Computed values

At the r2SCAN level, stannite-type Cu$_{2}$MgSnSe$_{4}$ shows a bulk elastic modulus of 59 GPa.